First-principles data

A surface Ti atom (bonded to 7 Si, and to N and Ti of the adsorbate; 0.2 Å above the adsorbate-free surface's top heavy atom) beside reacted Ti(NEtMe)4 (split into C9H24N3Ti (on Si and Ti) and C3H8N (on Ti)) on bare C54-phase TiSi₂(001) (coverage 0.64 per nm²) was studied in r2SCAN+rVV10 (remark: the thin slab distorts; the surface is metastable, as it has a lower form; other products may be lower), where its shortest Ti-Si bond distance equals 2.68 angstrom, its largest bond length d(Ti–Si) equals 2.82 angstrom, its substrate–adsorbate bond distance d(Ti–N) equals 1.98 angstrom and its Ti–Ti bond length to the adsorbate equals 3.40 angstrom.